DFT results

The (10-10) facet of MgZn2-type ZrRu2 (slab thickness = 8.9 Å) was studied in PBEsol, where its mean distance to the closest neighbouring atom equals 2.639 Å, its separation of the film's two opposite outermost atomic planes equals 7.514 Å and its shortest interatomic distance d_min equals 2.393 Å.

Within PBE+D3(BJ), a sheet of ordered HfTe1.5S1.5 [Pm] (number of layers: 1) is found to have a mean distance to the closest neighbouring atom of 2.562 Å, a thickness d from the bottommost to the topmost atom of 6.500 Å, an a-axis length of 3.677 Å and a cell parameter along the b axis of 5.863 Å.